Calculated properties

With r²SCAN+rVV10, we obtain for Tl2AgHgCl6 (C2/m) a thallium 6s occupation number per atom of 2.0, an occupied Tl 6s band centre relative to the VBM of -3.28 eV, a thallium 6p occupation number per atom of 0.7, a silver 4d occupation number per atom of 9.5, an occupied Ag 4d band centre relative to the VBM of -3.40 eV and a mercury 5d occupation number per atom of 9.9.

With r²SCAN, we obtain for Sr₅Ge₃ (I4/mcm, tetragonal) a mean Bader charge on strontium atoms of 1.27 e and a mean Bader charge on germanium atoms of -2.11 e.

Calculations on Sr₂RhPt₃Bi₄ (P4̄m2, tetragonal) with r²SCAN+rVV10 yield a ħω_p of 3.93 eV, a √⟨v_F²⟩ of 5.12 ×10⁵ m/s, a ρ·λ of 17.5 ×10⁻¹⁶ Ω m², a plasma frequency along the direction where it is lowest of 2.30 eV, a highest plasma frequency ωp in any direction of 4.53 eV and a ρλ product along the best axis of 13.0 ×10⁻¹⁶ Ω m².

Calculations on Ag₂TeSeS₂ (Cc, monoclinic) with r²SCAN+rVV10 shifted to the HSE06 gap yield a calculated offset of the absorption onset above the band gap of 0.27 eV, a direct-transition absorption onset at α = 10 × 10⁴ cm⁻¹ of 2.14 eV, an α_dir(589 nm) of 7.3 per μm and an ideal solar cell efficiency for a 0.5 μm thick absorber with direct absorption only of 22.1 %.

Calculations on MgZr₃Ru₂ (P4/mmm, tetragonal) with r²SCAN yield a colour parameter L* of 79, an a* value of 2, a yellowness (b*) of 8 and a C*ab of 9.

With r²SCAN, we obtain for MgNiPdAl (F4̄3m, cubic) a V/N of 13.8 Å^3/atom.

With r²SCAN, we obtain for Cr₂P₃ (C2/m, monoclinic) a chromium 3d occupation number per atom of 5.1, a DOS-weighted average of E − EF over occupied Cr 3d states of -2.33 eV, a phosphorus 3p occupation number per atom of 3.5 and a DOS-weighted average of E − EF over occupied P 3p states of -3.49 eV.

With r²SCAN, we obtain for HfMo₂Be₉ (R3̄m, rhombohedral) a colour parameter L* of 81, an a* value of 1, a yellowness (b*) of 2 and a C*ab of 2.